amorphous Si3N4 with surface densities of 4.3 NH2 and 4.3 NH per nm², H2 adsorbed on a full inhibitor layer of 1,2,4-triazole (bound by triazole + NH2* → C2H2N3* + NH3; 3.4 per nm²), 1.16 nm² of surface per supercell by HSE06-D3(BJ)//r2SCAN+rVV10 (remark: r2SCAN+rVV10 missed its lab check on layers' densities and losses; one patch of a glass that a learned potential made; the slab has a lower form) → molecular ΔE_ads (negative for binding) -0.13 eV
hydrogen-passivated Si(100)-2×1 surface with a single H on every dimer atom, surface Si atom (bonded to 3 Si, and to Hf of the adsorbate; 0.2 Å above the adsorbate-free surface's top heavy atom) beside the adsorbed product of the step Si-H* + Hf(NEtMe)4 → Si-Hf(NEtMe)3* + HNEtMe, areal coverage of 0.85 per square nanometer by HSE06 ΔSCF on r2SCAN+rVV10 geometries (remark: its lab check passed, but had no case like this; the product may have lower forms) → Si 2p3/2 XPS binding energy referred to the vacuum level of the surface before adsorption and calibrated to a single measured peak 103.61 eV, ΔBE(Si 2p3/2) vs. the substrate peak -0.30 eV
InGaZnO4 in the amorphous phase, Ga atom (bonded to 4 O; 2.90 Å from the defect) at an O vacancy holding one H (charge -1; as H on metal; the missing O was bonded to 2 Ga and 1 Zn; nearest metals Ga at 1.9 Å, Zn at 2.5 Å, Ga at 2.9 Å, Ga at 3.1 Å and In at 3.6 Å) by DFT-r2SCAN (remark: such values missed their lab check; a learned potential made the glass; metals trap two of the electrons, and in HSE06 such forms are almost never as stable as charge +1; includes a lasting rearrangement of the glass) → C_Q (e²qQ/h) of ⁷¹Ga 14.2 MHz, electric field gradient asymmetry parameter 0.60
gas-phase dissociative ionization e⁻ + isoprene → CH3C(CH2)CCH2 + H⁺ + 2 e⁻, parent molecule: 2-methyl-1,3-butadiene by r2SCAN-D4//ωB97X-D3(BJ) → reaction threshold energy from thermochemistry at 0 K 17.60 eV
hydroxylated monoclinic HfO2(-111) with terminal and bridging OH densities of 2.3 and 2.3 nm⁻² respectively, band of the antisymmetric C-H stretch of CH3 bonded to Si (mixed with the antisymmetric C-H stretch of CH3 bonded to N; 5 modes per cell) at the reacting site after the step O-H* + SiMe2(NMe2)2 → O-SiMe2(NMe2)* + HNMe2, computational cell 1.3 nm² in area by DFT-PBEsol (remark: not checked against measurements; the product may have lower forms; rough, from few k-points) → sum of the two in-plane components of the infrared intensity per cell 31 km/mol
SiO2 (amorphous, surface OH: 4.1 nm⁻²), band of the Si-Cl stretch of Cl bonded to Si (mixed with the skeletal bend at SiH bonded to Cl and two O; one mode per cell) at the reacting site after the step O-SiHCl2* + H2O → O-SiHCl(OH)* + HCl (earlier: SiHCl3 binds at O-H and loses Cl as HCl), computational cell 1.5 nm² in area by DFT-PBEsol (remark: not checked against measurements; one small patch, and a learned potential made the glass; the product may have lower forms; less sure, as it couples to atoms that were held; rough, from few k-points) → sum of the two in-plane components of the infrared intensity per cell 160 km/mol
a-InGaZnO (In:Ga:Zn = 5:1:6), O atom (bonded to 2 In, 1 Ga and 1 Zn; 3.06 Å from the defect) at an O vacancy holding one H (charge +1; as H on metal; the missing O was bonded to 3 In; nearest metals In at 2.1 Å, In at 2.3 Å, In at 2.6 Å, In at 2.9 Å and In at 3.3 Å) by DFT-r2SCAN (remark: not checked against measurements; a learned potential made the glass; without the cell's charged background, about 0.2 eV higher per unit of positive charge; with the core hole its sign may differ) → initial-state O 1s binding energy relative to the average for oxygen in the defect-free film 0.48 eV, initial-state chemical shift of the O 1s XPS binding energy from the same atom's defect-free value 0.11 eV
gaseous V(OH)4, name: tetrahydroxovanadium by ωB97M-V//ωB97X-D3(BJ) (remark: not checked against measurements; unsure, as CCSD(T) disagrees) → ionization energy without geometry relaxation 8.87 eV
reaction Rh(acac)3* → Rh(CH3C(O)CHC(CH2)O)(acac)2* + H* on Rh(111) precovered with 1.3 acac per nm², 1.57 nm² cell, acac: acetylacetonate by harmonic transition-state theory on RPBE//rev-vdW-DF2 (remark: any barrier to entering the layer is left out; may be too fast, as any rise to the separated fragments isn't counted) → log10 of the reactive uptake coefficient at 300 °C, excluding site blocking by the layer -37.5
the reaction SiH2OH* → SiH2* + OH* on W(110) by harmonic transition-state theory on r2SCAN+rVV10//rev-vdW-DF2 (remark: the same calculation in rev-vdW-DF2 missed its lab check on barriers) → log10 of the rate constant of the forward reaction in s⁻¹ at 200 °C 5.0, log10 of the rate constant of the forward reaction in s⁻¹ at 300 °C 6.3, log10 of the rate constant of the forward reaction in s⁻¹ at 400 °C 7.2, log10(k_rev/s⁻¹) at 300 °C, per site at unit coverages 4.1
bare α-Al2O3 (0001) substrate, C atom (bonded to H, 2 C and Ru; one of 10 alike) of intact adsorbed RuCp2, areal coverage of 0.73 per square nanometer by PBEsol ΔSCF on r2SCAN+rVV10 geometries (remark: not checked against measurements) → core-level C 1s binding-energy shift (relative to C bonded to H, 2 C and Ru in gaseous RuCp2) 0.22 eV
pseudomorphic Ru overlayer on Mg(0001) by DFT-PBEsol (remark: the same calculation in r2SCAN+rVV10 missed its lab check on wetting) → ΔE per atom for adding monolayer 1 from unstrained bulk metal (< 0 for wetting) 2.35 eV, film growth energy per atom for monolayer 2, referenced to the relaxed bulk metal 0.65 eV, film growth energy per atom for monolayer 3, referenced to the relaxed bulk metal 0.77 eV, surface energy change Δγ at 1 ML, with the film metal referenced to its bulk 4.31 J m-2, adsorption energy per atom of the first monolayer, free-atom reference (positive = exothermic) 5.42 eV, energy per atom to bury the first monolayer beneath the top substrate layer -1.44 eV
the reaction CF3CO* → CCF3* + O* on Ir(111) by harmonic transition-state theory on r2SCAN+rVV10//rev-vdW-DF2 (remark: the same calculation in rev-vdW-DF2 missed its lab check on barriers) → log10 of the rate constant of the forward reaction in s⁻¹ at 200 °C -2.3, log10 of the rate constant of the forward reaction in s⁻¹ at 300 °C 0.4, log10 of the rate constant of the forward reaction in s⁻¹ at 400 °C 2.2, log10(k_rev/s⁻¹) at 300 °C, per site at unit coverages -4.2
an extra Rh atom in amorphous Mo2C, relaxed from the largest voids, mean over sites by DFT-r2SCAN (remark: a learned potential made the glass) → Bader charge of Rh at rest -0.56 e, Bader volume of Rh at its equilibrium site 15.8 Å^3, magnetic moment of Rh at its equilibrium site 0.0 Bohr magnetons, dNN of Rh at its relaxed site 2.15 angstrom
gas-phase reaction ZrCp2(OtBu)2 → ZrCp2(OtBu) + OtBu by ωB97M-V//PBE0-D3(BJ) (remark: not checked against measurements) → BDE_298 398.4 kJ mol⁻¹, Gibbs free energy change of the reaction at 298 K and 1 bar 337 kJ mol⁻¹, Gibbs free energy change of the reaction at 500 K and 1 bar 294 kJ mol⁻¹, Gibbs free energy change of the reaction at 700 K and 1 bar 250 kJ mol⁻¹
gaseous SiCl3(OiPr)⁺, doublet, cation of: trichloro(isopropoxy)silane by ωB97X-D3(BJ) → Hirshfeld ρ_spin(OiPr) 0.95
Cu(iPr-amd) adsorbed on Al-terminated θ-CuAl2(001) precovered with 15.9 Al per nm², 1.83 nm² cell, iPr-amd: N,N'-diisopropylacetamidinate by optB88-vdW//rev-vdW-DF2 (remark: the same calculation in rev-vdW-DF2 missed its lab check on clean surfaces) → E_ads (negative if bound) -4.70 eV, ΔΔE_ads vs. clean surface (positive = weaker binding) -0.27 eV
amorphous In-Ga-O with In:Ga = 1:1, In atom (bonded to 5 O; 2.60 Å from the defect) at interstitial H (charge -1; as a hydroxyl; nearest metals Ga at 2.6 Å, In at 2.6 Å, In at 2.6 Å, In at 2.7 Å and In at 3.2 Å) by LAK on r2SCAN geometries (remark: such values missed their lab check, which had only other elements; a learned potential made the glass; it may ionize in a larger cell; metals trap two of the electrons, and in HSE06 such forms are almost never as stable as charge +1) → indium-115 quadrupolar coupling C_Q -222 MHz
Ag-for-Sn substitution in a freestanding 1T-phase SnS2 monolayer by r2SCAN+rVV10 (remark: not checked against measurements) → formation energy when neutral (from fcc Ag and α-Sn) 2.96 eV
gaseous MoCl4, name: molybdenum tetrachloride by ωB97M-V without VV10//ωB97X-D3(BJ) (remark: not checked against measurements) → mean static electronic polarisability 15.2 Å^3
zinc-blende aluminum phosphide, B(Al) center, charge-neutral by r2SCAN + T-matrix and Boltzmann transport (remark: this method missed its lab check) → n_defect for a 10% reduction in κL at room temperature 1.5e+19 cm^-3, n_defect for a 50% reduction in κL at room temperature 2.7e+20 cm^-3
Ba-substituted m-phase ZrO2 (P21/c) with a Ba cation fraction of 6.25% and a compensating O-vacancy fraction of 3.12%, epitaxial constraint: polar phase (001), biaxial strain +2%, orientation of lowest energy for this phase, 1 SQS, Zr30Ba2O62 by HSE06 on r2SCAN+rVV10 geometries (remark: not checked against measurements) → computed Eg (counting any defect levels) 5.22 eV
dissociative ionization of gas-phase GaHFCl by electron impact to give GaFCl⁺ + H + 2e⁻ by PBE0-D3(BJ)//ωB97X-D3(BJ) (remark: not checked against measurements) → reaction threshold energy from thermochemistry at 0 K 11.86 eV
PbTaSe2 in P-6m2, r2SCAN structure by LAK + Boltzmann transport with a constant mean free path (remark: the same calculation in r2SCAN missed its lab check; the lattice has imaginary phonons at 295 K in one or more functionals; so anisotropic that a polycrystal's value can lie far from the mean) → effective carrier density derived from the magnitude of the averaged Hall coefficient at 295 K 1.41 ×10²² cm⁻³, Hall mobility per nm of mean free path at 295 K 2.28 cm²/(V s)
NH overlayer on Mo(321), slab area 1.11 × 10⁻¹⁴ cm² per cell by RPBE//rev-vdW-DF2 → average formation energy per adsorbate with respect to NH3 and H2 gases, 0.9 adsorbates/nm² -0.90 eV, average formation energy per adsorbate with respect to NH3 and H2 gases, 3.6 adsorbates/nm² -0.88 eV, average formation energy per adsorbate with respect to NH3 and H2 gases, 5.4 adsorbates/nm² -0.80 eV, average formation energy per adsorbate with respect to NH3 and H2 gases, 7.2 adsorbates/nm² -0.72 eV, average formation energy per adsorbate with respect to NH3 and H2 gases, 9.0 adsorbates/nm² -0.69 eV, average formation energy per adsorbate with respect to NH3 and H2 gases, 10.8 adsorbates/nm² -0.57 eV
clean Ru(0001) surface, reaction Ru(EtCp)2 → C14H17Ru* + H* (by C-H scission; Ru(EtCp)2 = bis(ethylcyclopentadienyl)ruthenium) at a full inhibitor layer of ethanol (bound by EtOH → C2H5O* + ½ H2; 5.7 per nm²), less one molecule per cell,, 1.57 nm² of surface per supercell by r2SCAN+rVV10 (remark: not checked against measurements; the inhibitors move aside, over an unknown barrier) → ΔE_rxn (separated reactants → adsorbed products) -0.28 eV
cubic rhodium aluminide (RhAl) in Pm-3m, C(i) center by RPBE + defect scattering theory (remark: not checked against measurements) → dilute-limit defect resistivity per at.% 34.4 μΩ cm per at.%
clean Si(001)-2×1 having a lone gallium atom in the subsurface position just under the site, reaction AsH3(g) → AsH2* + H* (dissociative adsorption) at the two atoms of one dimer (bare Si and bare Si), slab model with a 2.36 nm² lateral cell by transition-state theory on HSE06-D3(BJ)//r2SCAN+rVV10 (remark: r2SCAN+rVV10 missed its lab check on barriers) → common logarithm of the barrier-crossing frequency per free site, in s⁻¹, from the gas at 1 Torr and 1000 °C 4.3
pair of neutral Al and Rb atoms in vacuum, lowest electronic state found, unrestricted calculation by scalar-relativistic r2SCAN → N↑ − N↓ at 0.2 Å separation 0.00, N↑ − N↓ at 0.25 Å separation 2, N↑ − N↓ at 0.3 Å separation 4, N↑ − N↓ at 0.35 Å separation 4, N↑ − N↓ at 0.4 Å separation 2, N↑ − N↓ at 0.45 Å separation 0.00
Si0.5Ge0.5(100)-(2×1), with one H on each dimer atom, then modified (added HF: 0.8 per nm²), recoil ejection of H from the surface, kick along the outward normal to the H atom, which has 1 H-Ge bond to the surface and is outermost, 1.22 nm² cell at 0 K by PBEsol on r2SCAN geometries (remark: not checked against measurements) → unrelaxed binding energy of H (cost of removal as a neutral atom, all atoms fixed) 3.17 eV
4H-silicon carbide, N(i) center, overall spin moment 1 μB when the defect charge is 0, 0 μB when it is -1, metastable arrangement when it is 0 by HISS + one-dimensional multiphonon theory with HSE06 coupling (remark: one vibration describes it poorly; such values missed their lab check badly, and real capture can be far faster) → σn (direct multiphonon, 300 K, q = 0) 2e-14 cm²
polar o-Hf0.5Zr0.5O2 with 12.5% of the cations replaced by Gd and 3.12% of the O sites left vacant as compensation, fully relaxed, one Hf14Zr14Gd4O62 SQS, uniform shift-across (SA) switching path through Pbcm, O passing through the cation planes by r2SCAN+rVV10 (remark: not checked against measurements) → activation barrier for ferroelectric switching 163.7 meV per formula unit, total energy change on polarization reversal with the dopant configuration frozen 26.0 meV per formula unit, ferroelectric polarization Ps along c, half of the total reversal 2P_s 69.7 μC/cm2